Calculated properties

HgNa2SiSe3Te [Cm, #8]; rMS-RPBEl (remark: doubtful: it includes the strain energy of another functional's geometry); formation energy -0.58 eV per atom
Ga2Cu2Eu [P4/nmm, #129]; r2SCAN; formation energy -0.39 eV per atom
Pd2GeO6 [C2/m]; LDA (remark: doubtful: it includes the strain energy of another functional's geometry); formation energy -1.11 eV per atom
IrCo2MoSi5 [Cm, #8]; MACE-MPA-0 (machine-learned potential); formation energy -0.36 eV per atom
GaYO3 [Pm-3m, #221]; MACE-MPA-0 (machine-learned potential); formation energy -2.58 eV per atom
SrCa2Pt9 [R-3m]; OFR2 (remark: doubtful: it includes the strain energy of another functional's geometry); formation energy -0.76 eV per atom
dizirconium silicide [P4/nmm, #129]; rMS-RPBEl (remark: doubtful: it includes the strain energy of another functional's geometry); formation energy -0.67 eV per atom; vs lab value: Zr2Si (CuAl2 type, I4/mcm): formation enthalpy = -50 kcal/mol (298 K)
Sb4SeS [P-3m1]; LDA (remark: doubtful: it includes the strain energy of another functional's geometry); formation energy -0.14 eV per atom
Al5NAs2Sb2 [R3m, #160]; rev-vdW-DF2 (remark: doubtful: it includes the strain energy of another functional's geometry); formation energy -0.24 eV per atom
Al2Cu2AgIr3 [Pmmm, #47]; LDA; formation energy -0.32 eV per atom
ordered Hf0.5Ti0.5S0.25Se1.75 [P3m1, #156]; PET-OMat-S (machine-learned potential) (remark: doubtful: it includes the strain energy of another functional's geometry); formation energy -1.23 eV per atom
Pt6FeCr [P4/mmm, #123]; PET-OMat-S (machine-learned potential); formation energy -0.23 eV per atom
Mo5Ta2 [I4/mmm, #139]; SevenNet-l3i5 (machine-learned potential); formation energy -0.16 eV per atom
InAl2BAs4 [Cm]; PBEsol; formation energy -0.08 eV per atom
In5RhSc [P4/mmm, #123]; HSE06; formation energy -0.48 eV per atom
Co2Ag2CuIr [C2/m]; LDA (remark: doubtful: it includes the strain energy of another functional's geometry); formation energy 0.39 eV per atom
Ga3Cr [I4/mmm, #139]; HSE06 (remark: not the ground state; doubtful); formation energy -0.01 eV per atom
ordered ScCo2Mg0.5Zn0.5 [Amm2, #38]; PET-OMat-S (machine-learned potential); formation energy -0.12 eV per atom
Sn2Pb3S3Te2 [R3m, #160]; BEEF-vdW (remark: doubtful: it includes the strain energy of another functional's geometry); formation energy -0.44 eV per atom
CrZr3Se6 [R-3, #148]; N12; formation energy -1.12 eV per atom
ordered Sr1.5Ca1.5As2N [P-62m, #189]; MS-B86bl; formation energy -0.72 eV per atom
SnY2Te4 [P1, #1], P1 order; WC (remark: doubtful: it includes the strain energy of another functional's geometry); formation energy -1.08 eV per atom
TiInAgCu2Se4 [P-42m, #111]; vdW-DF-cx (remark: doubtful: it includes the strain energy of another functional's geometry); formation energy -0.36 eV per atom
Ge2ZrF8 [C2/m, #12]; optB88-vdW (remark: doubtful: it includes the strain energy of another functional's geometry); formation energy -3.02 eV per atom
NbHf3Se8 [P-6m2, #187]; r²SCAN+D3(BJ); formation energy -1.26 eV per atom
ReMoTe4 [Pmmn, #59]; PET-OMat-S (machine-learned potential) (remark: doubtful: it includes the strain energy of another functional's geometry); formation energy -0.06 eV per atom
Au9MnNb2 [P4/mmm, #123]; r2SCAN (remark: doubtful: it includes the strain energy of another functional's geometry); formation energy 0.07 eV per atom
TiSiO4 [P21]; GAM (remark: doubtful: it includes the strain energy of another functional's geometry); formation energy -2.62 eV per atom
PbGe2Cl6 [C2/m, #12]; SevenNet-l3i5 (machine-learned potential) (remark: doubtful: it relaxed to a cell whose proportions differ from the given one's by over 8%); formation energy -0.95 eV per atom
TaW6 [C2/m]; LDA (remark: doubtful: it includes the strain energy of another functional's geometry); formation energy -0.03 eV per atom
ScCrB4 [Cmmm]; OFR2; formation energy -0.70 eV per atom
InGaP2 [P3m1]; MACE-MPA-0 (machine-learned potential); formation energy -0.29 eV per atom